First-principles data

ZnO, nearest-neighbor Hᵢ–In_Zn pair, μ_tot(q = +1) = 1 μB, μ_tot(q = 0) = 0 μB, q = +1 in a metastable atomic configuration by HISS + one-dimensional multiphonon theory with HSE06 coupling (remark: one charge is never the lowest (negative U); the pair isn't bound at some charges; other routes probably dominate; depends on where the coupling is taken; such values missed their lab check badly, and real capture can be far faster) -> σp(T = 300 K) for direct multiphonon capture of a hole at a defect of charge 0 9.6e-19 cm²